compound	symmetry	system	method	remark	result
SnIn2Ag12Au	#99	neutral missing Ag atom (site 8 of 8), 32-atom cell, from the pure elements	vdW-DF	doubtful: it includes the strain energy of another functional's geometry	defect formation energy 0.13 eV
AgAuZr2	#139	Cd at the Au position, 1 in 8	DFT-LDA	doubtful: it includes the strain energy of another functional's geometry	energy of substitution 0.84 eV
Ni4PdCo2	#160	-	DFT (PBEsol)	-	lattice parameter a 2.515 Å; lattice constant c 42.67 Å; mass per unit volume 9.786 g/cm³; average distance from each atom to its closest neighbor 2.448 Å; minimum distance between any two atoms 2.422 Å
RuRh2Co2Al5	Cm	(010) surface, 8.2 Å film	hybrid DFT (HSE06)	-	workfunction 4.74 eV